First-principles data

With r2SCAN+rVV10, we obtain for the reaction [C5H14NSi]* + Hf(OiPr)4 → OiPr* + [C5H14NSi]Hf(OiPr)3* (Hf(OiPr)4 = tetraisopropoxohafnium) at a full inhibitor layer of (dimethylamino)trimethylsilane (bound by SiMe3(NMe2) → SiC5H14N* + ½ H2; 1.9 per nm²) on Ru(0001) (clean surface) (in-plane cell area 1.57 nm²) (remark: not checked against measurements; an unconfirmed saddle) an activation barrier from the adsorbed state of 2.14 eV.
Calculations on the reaction Ge-H* + Ru(tmm)(CO)3 → Ge-Ru(CO)3(tmm·H)* (Ru(tmm)(CO)3 = tricarbonyl(trimethylenemethane)ruthenium) on Ge(100)-(2×1):H with one H per dimer atom (in-plane cell area 1.28 nm²) with optB88-vdW//r2SCAN+rVV10 (remark: r2SCAN+rVV10 missed its lab check on barriers) yield an activation barrier from the adsorbed state of 1.30 eV and a transition-state level, with the zero of energy at the separated reactants of 0.78 eV.
Calculations on the reaction O-H* + Hf(OiPr)4 → O-Hf(OiPr)3* + iPrOH (Hf(OiPr)4 = tetraisopropoxohafnium) at a full inhibitor layer of bis(dimethylamino)dimethylsilane (bound by SiMe2(NMe2)2 + H* → SiC4H12N* + C2H7N; 1.7 per nm²), less one molecule per cell, on amorphous HfO₂ surface bearing 6.7 OH groups per nm² (in-plane cell area 1.19 nm²) with r2SCAN+rVV10 (remark: not checked against measurements; crowded by its periodic images; one patch of a glass that a learned potential made) yield an activation barrier from the adsorbed state of 0.32 eV.
With optB88-vdW//r2SCAN+rVV10, we obtain for the reaction acetone → acetone* (bound by its C and its O, with one of the surface's OH pulled off it and onto the C in the product's settled form) on amorphous Al₂O₃ surface bearing 7.2 OH groups per nm² (in-plane cell area 1.11 nm²) (remark: r2SCAN+rVV10 missed its lab check on barriers; a lower path may exist; includes a surface proton's move; one patch of a glass that a learned potential made; the slab has a lower form) an activation barrier from the adsorbed state of 1.13 eV.
With optB88-vdW//r2SCAN+rVV10, we obtain for the reaction [C5H7O2]* + RuCpEt(CO)2 → [C5H7O2]Ru(C5H5)Et(CO)* + CO (RuCpEt(CO)2 = dicarbonyl(cyclopentadienyl)(ethyl)ruthenium) at a full inhibitor layer of acetylacetone (enol) (bound by Hacac → C5H7O2* + ½ H2; 3.4 per nm²), less one molecule per cell, on TiN(100) (clean surface) (in-plane cell area 1.78 nm²) (remark: not checked against measurements; from a constrained structure, not a true saddle; its electronic state is in doubt; other bonds change too) an activation barrier from the adsorbed state of 3.17 eV.
Calculations on the reaction Mo(cht)(CO)2* + H2 → Mo(cht)(CO)(H2)* + CO on β-Si3N4(0001) with 6.0 OH and 6.0 NH per nm², carrying the product of Mo(cht)(CO)3 → Mo(cht)(CO)2* + CO (in-plane cell area 1.50 nm²) with optB88-vdW//r2SCAN+rVV10 (remark: not checked against measurements; a lower path may exist; the precursor's own reaction is doubtful; the slab has a lower form) yield an activation barrier from the adsorbed state of 1.62 eV and a transition-state level, with the zero of energy at the separated reactants of 1.51 eV.
With rev-vdW-DF2//r2SCAN+rVV10, we obtain for the reaction Si(nPr)(OMe)3 → Si(nPr)(OMe)2* + OMe* (with one of the surface's OH pulled off it and onto the Si in the product's settled form, so that the unit has no bond to the surface; Si(nPr)(OMe)3 = trimethoxy(propyl)silane) on native copper oxide modeled as Cu₂O(100) with 5.6 bridging OH nm⁻² (in-plane cell area 1.43 nm²) (remark: r2SCAN+rVV10 missed its lab check on barriers; a lower path may exist) an activation barrier from the adsorbed state of 1.18 eV and a transition-state level, with the zero of energy at the separated reactants of 0.26 eV.
Calculations on the reaction C3H9OSi* + H* → C3H10OSi at a full inhibitor layer of (dimethylamino)trimethylsilane (bound by SiMe3(NMe2) + H* → SiC3H9* + C2H7N; 2.8 per nm²) on hydroxylated wurtzite ZnO(0001) (5.6 bridging OH/nm²) (in-plane cell area 1.44 nm²) with rev-vdW-DF2//r2SCAN+rVV10 (remark: r2SCAN+rVV10 missed its lab check on layers' densities and losses; the polar slab has an unscreened field; the saddle may be that of another motion) yield an activation energy barrier of 1.36 eV.
With optB88-vdW//r2SCAN+rVV10, we obtain for the reaction MoF6 → MoF5* + F* (with one of the surface's O pulled off it and onto the Mo) on amorphous InGaZnO₄ surface bearing 6.9 OH groups per nm² (in-plane cell area 1.16 nm²) (remark: r2SCAN+rVV10 missed its lab check on barriers; a lower, reacted state exists; an approximate top, which may be no true saddle; includes a rearrangement of the surface; one patch of a glass that a learned potential made; other bonds change too; the saddle covers only part of the step; the saddle may be that of another motion; the slab has a lower form) an activation barrier from the adsorbed state of 0.08 eV.
With r2SCAN+rVV10, we obtain for the reaction O-H* + HfCp2Cl2 → O-Hf(C5H5)2Cl* + HCl (HfCp2Cl2 = dichlorobis(cyclopentadienyl)hafnium) on disordered RuO₂ adlayer on Ru(0001) with surface OH coverage of 3.8 per nm² (model of native RuOx on Ru) (in-plane cell area 1.57 nm²) (remark: this method missed its lab check on barriers; a lower path may exist; includes a rearrangement of the surface; one patch of a glass that a learned potential made) an activation barrier from the adsorbed state of 0.78 eV.
With optB88-vdW//r2SCAN+rVV10, we obtain for the reaction Co(CO)3(NO) → Co(CO)2(NO)* + CO on amorphous SiO₂ surface bearing 4.1 OH groups per nm² (in-plane cell area 1.45 nm²) (remark: r2SCAN+rVV10 missed its lab check on barriers; one patch of a glass that a learned potential made; the slab has a lower form) an activation barrier from the adsorbed state of 1.44 eV and a transition-state level, with the zero of energy at the separated reactants of 0.57 eV.
With r2SCAN+rVV10, we obtain for the reaction Ru(EtCp)(dmpd) → C14H19Ru* + H* (by C-H scission; Ru(EtCp)(dmpd) = (2,4-dimethylpentadienyl)(ethylcyclopentadienyl)ruthenium) on Pt(111) (clean surface) (in-plane cell area 1.07 nm²) (remark: this method missed its lab check on barriers; a higher saddle may lie on the way; crowded by its periodic images; its electronic state is in doubt; the adsorbed molecule has a nearly broken bond) an activation barrier from the adsorbed state of 0.91 eV.
With rev-vdW-DF2//r2SCAN+rVV10, we obtain for the reaction C3H7O* + H2O → iPrOH + OH* at a full inhibitor layer of isopropanol (bound by iPrOH → C3H7O* + ½ H2; 4.0 per nm²) on W(110) (clean surface) (in-plane cell area 1.48 nm²) (remark: r2SCAN+rVV10 missed its lab check on layers' densities and losses; includes a rearrangement of the surface; the top comes before the co-reactant splits) an activation barrier from the adsorbed state of 0.22 eV.
With HSE06-D3(BJ)//r2SCAN+rVV10, we obtain for the reaction Mo(cht)(CO)2* + H2 → MoH(cht)(CO)2* + H* (with that H on an atom that held the fragment) on amorphous MoO3 with 4.1 OH per nm² (a model of molybdenum's native oxide), carrying the product of Mo(cht)(CO)3 → Mo(cht)(CO)2* + CO (in-plane cell area 1.46 nm²) (remark: not checked against measurements; a higher saddle may lie on the way; a lower path may exist; a spin crossing wasn't calculated; one patch of a glass that a learned potential made; the adsorbed and transition states count from slightly different forms of the surface; the precursor's own reaction is doubtful; the reference surface relaxed to a lower form; the surface rearranged as it relaxed) an activation barrier from the adsorbed state of 1.81 eV.
Calculations on the reaction O-H* + MoO2Cl2 → O-MoO2Cl* + HCl on Si₀.₅Ge₀.₅(100) whose mixed Si-Ge dimers bear OH on Si and H on Ge, on alternating sides of the row (in-plane cell area 1.22 nm²) with r2SCAN+rVV10 (remark: this method missed its lab check on barriers; a lower, reacted state exists; one random arrangement of the alloy) yield an activation barrier from the adsorbed state of 0.67 eV.
With optB88-vdW//r2SCAN+rVV10, we obtain for the reaction O-H* + Mo(NtBu)2(NMe2)2 → O-Mo(NtBu)(NHtBu)(NMe2)2* (Mo(NtBu)2(NMe2)2 = bis(tert-butylimido)bis(dimethylamido)molybdenum) on wurtzite-type CoO(0001) surface with a bridging OH coverage of 5.7 nm⁻² (model of the native oxide of Co) (in-plane cell area 1.40 nm²) (remark: r2SCAN+rVV10 missed its lab check on barriers; this method nearly closes the oxide's gap) an activation barrier from the adsorbed state of 0.36 eV and a transition-state level, with the zero of energy at the separated reactants of -1.45 eV.
Calculations on the reaction SiMe2(NMe2)2 → SiMe2(NMe2)* + NMe2* (SiMe2(NMe2)2 = bis(dimethylamino)dimethylsilane) on bare cubic-phase TaN(100) with a distortion (in-plane cell area 1.54 nm²) with rev-vdW-DF2//r2SCAN+rVV10 (remark: r2SCAN+rVV10 missed its lab check on barriers; a structure isn't fully relaxed; its electronic state is in doubt; the ideal slab's distortion is peculiar to this cell) yield an activation barrier from the adsorbed state of 0.09 eV and a transition-state level, with the zero of energy at the separated reactants of -1.96 eV.
Calculations on the reaction Hf(MeCp)2Me(OMe) → HfC13H17O(Cl)* + CH3* (in which the surface's Si-Cl bond parts, with what it took from the surface in brackets; Hf(MeCp)2Me(OMe) = methoxo(methyl)bis(methylcyclopentadienyl)hafnium) on Si(100)-(2×1):Cl with one Cl per dimer atom (in-plane cell area 1.18 nm²) with r2SCAN+rVV10 (remark: this method missed its lab check on barriers) yield an activation barrier from the adsorbed state of 1.77 eV and a transition-state level, with the zero of energy at the separated reactants of 1.14 eV.
Calculations on the reaction C8H18O3P* + H2O → OctPO3H2 + OH* at a full inhibitor layer of octylphosphonic acid (bound by OctPO3H2 → PC8H18O3* + ½ H2; 5.4 per nm²) on Cu(111) (clean surface) (in-plane cell area 1.48 nm²) with RPBE//r2SCAN+rVV10 (remark: r2SCAN+rVV10 missed its lab check on layers' densities and losses; a higher saddle may lie on the way; an unconfirmed saddle; includes a rearrangement of the surface; other bonds change too) yield an activation barrier from the adsorbed state of 0.40 eV.
Calculations on the reaction MoO2Cl2 → MoO2Cl* + Cl* on hydroxylated hexagonal La₂O₃(0001) (10.0 OH/nm²) (in-plane cell area 1.20 nm²) with r2SCAN+rVV10 (remark: this method missed its lab check on barriers; a higher saddle may lie on the way; an unconfirmed saddle; includes a surface proton's move; other bonds change too; the slab has a lower form; the surface has many forms, and lower ones may exist) yield an activation barrier from the adsorbed state of 0.12 eV.
With rev-vdW-DF2//r2SCAN+rVV10, we obtain for the reaction O-H* + MoO2Cl2 → O-MoO2Cl* + HCl on GaN(0001), with OH on three in four of the top Ga atoms and H2O on the rest (1.05 nm² cell) (remark: r2SCAN+rVV10 missed its lab check on barriers; a lower path may exist; includes a rearrangement of the surface; other bonds change too; the polar slab has an unscreened field; the slab has a lower form) an activation barrier from the adsorbed state of 1.03 eV.
With rev-vdW-DF2//r2SCAN+rVV10, we obtain for the reaction Ru(EtCp)(dmpd) → Ru(EtCp)* + dmpd* (Ru(EtCp)(dmpd) = (2,4-dimethylpentadienyl)(ethylcyclopentadienyl)ruthenium) on Co(0001) (clean surface) (in-plane cell area 0.84 nm²) (remark: r2SCAN+rVV10 missed its lab check on barriers; a lower, reacted state exists; crowded by its periodic images) an activation barrier from the adsorbed state of 0.58 eV.
Calculations on the reaction HfCp(NMe2)3 → Hf(NMe2)3* + C5H5* (HfCp(NMe2)3 = (cyclopentadienyl)tris(dimethylamido)hafnium) on molybdenum (110) surface with an ordered (2×1) oxygen adlayer in three-fold hollows at half-monolayer coverage (in-plane cell area 1.12 nm²) with r2SCAN+rVV10 (remark: this method missed its lab check on barriers; a higher saddle may lie on the way; crowded by its periodic images; the saddle may be that of another motion) yield an activation barrier from the adsorbed state of 1.35 eV and a transition-state level, with the zero of energy at the separated reactants of -0.64 eV.
Calculations on the reaction O-H* + Ru(dmbd)(CO)3 → O-Ru(CO)3(dmbd·H)* (Ru(dmbd)(CO)3 = tricarbonyl(2,3-dimethylbutadiene)ruthenium) on hydroxylated rutile SnO₂(110) carrying 4.7 terminal OH per nm² and 4.7 bridging OH per nm² (in-plane cell area 1.29 nm²) with r2SCAN+rVV10 (remark: this method missed its lab check on barriers; other bonds change too; sensitive to the slab's thickness; the saddle may be that of another motion) yield an activation barrier from the adsorbed state of 1.11 eV and a transition-state level, with the zero of energy at the separated reactants of 0.45 eV.